ordered GaSe0.75S0.25 (P63mc), at 1.5 GPa by rev-vdW-DF2 → hole mass (harmonic mean over directions) 0.217 m_e